Computed values

ZnGeTe3 (space group Pm) by PBEsol => mean separation ⟨d⟩ between zinc and its 5 closest neighbors 2.796 angstrom